compound, symmetry, system, method, result
SSe7Sn3Ti, #6, -2.4% equibiaxial strain in (001), r²SCAN+D3(BJ), a 6.388 angstrom; b 3.659 angstrom; cell parameter along the c axis 12.47 angstrom; mass density 5.633 g cm⁻³; ⟨dNN⟩ 2.601 angstrom; minimum first-shell coordination distance d_min of Ti 2.404 angstrom
Cd2Cu4HfS8Sn, #38, -0.8% [100] uniaxial strain, DFT-HSE06, a 7.896 angstrom; b 7.958 angstrom; cell parameter along the c axis 10.91 angstrom; mass density 5.002 g cm⁻³; ⟨dNN⟩ 2.375 angstrom; minimum first-shell coordination distance d_min of Hf 2.393 angstrom
CaIrMg2, #63, -, DFT-r2SCAN, a 4.243 angstrom; b 10.38 angstrom; cell parameter along the c axis 8.003 angstrom; mass density 5.291 g cm⁻³; ⟨dNN⟩ 2.780 angstrom; minimum first-shell coordination distance d_min of Ir 2.704 angstrom
AsKRb2, #194, +0.5% equibiaxial strain in (0001), DFT-HSE06, a 5.936 angstrom; cell parameter along the c axis 10.87 angstrom; mass density 2.853 g cm⁻³; ⟨dNN⟩ 3.517 angstrom; minimum first-shell coordination distance d_min of Rb 3.608 angstrom; d_max from Rb to its first coordination shell 3.884 angstrom
MoNb2S8Ta, #187, -, r²SCAN+D3(BJ), a 3.287 angstrom; cell parameter along the c axis 24.45 angstrom; mass density 5.219 g cm⁻³; ⟨dNN⟩ 2.452 angstrom
C3N4Zr7, #166, -1.5% [11-20] uniaxial strain, DFT-r2SCAN, a 3.282 angstrom; cell parameter along the c axis 56.43 angstrom; mass density 6.977 g cm⁻³; ⟨dNN⟩ 2.287 angstrom; minimum first-shell coordination distance d_min of C 2.278 angstrom; d_max from C to its first coordination shell 2.360 angstrom
Pt8Rh, #139, -1.5% [001] uniaxial strain, DFT-r2SCAN, a 8.385 angstrom; cell parameter along the c axis 3.861 angstrom; mass density 20.36 g cm⁻³; ⟨dNN⟩ 2.752 angstrom; minimum first-shell coordination distance d_min of Pt 2.749 angstrom; d_max from Pt to its first coordination shell 2.824 angstrom
NbS2Se4Sn2, #156, +1.2% equibiaxial strain in (0001), r²SCAN+D3(BJ), a 3.646 angstrom; cell parameter along the c axis 18.81 angstrom; mass density 5.446 g cm⁻³; ⟨dNN⟩ 2.668 angstrom; minimum first-shell coordination distance d_min of Se 2.716 angstrom; d_max from Se to its first coordination shell 3.456 angstrom
AlCr8, #139, +1% [001] uniaxial strain, DFT-r2SCAN, a 8.546 angstrom; cell parameter along the c axis 2.858 angstrom; mass density 7.048 g cm⁻³; ⟨dNN⟩ 2.410 angstrom; minimum first-shell coordination distance d_min of Cr 2.322 angstrom; d_max from Cr to its first coordination shell 2.979 angstrom
Ni5Ti, #65, -1.5% equibiaxial strain in (001), DFT-r2SCAN, a 3.477 angstrom; b 10.41 angstrom; cell parameter along the c axis 3.628 angstrom; mass density 8.636 g cm⁻³; ⟨dNN⟩ 2.441 angstrom; minimum first-shell coordination distance d_min of Ti 2.460 angstrom
Co4Ga3Sn, #123, -, DFT-r2SCAN, a 2.859 angstrom; cell parameter along the c axis 12.10 angstrom; mass density 9.462 g cm⁻³; ⟨dNN⟩ 2.496 angstrom; minimum first-shell coordination distance d_min of Sn 2.691 angstrom; d_max from Sn to its first coordination shell 3.194 angstrom
ordered In0.8Al0.2P0.8Sb0.2, #44, -, DFT-r2SCAN, a 4.202 angstrom; b 4.203 angstrom; cell parameter along the c axis 29.68 angstrom; mass density 4.636 g cm⁻³; ⟨dNN⟩ 2.543 angstrom; minimum first-shell coordination distance d_min of Sb 2.758 angstrom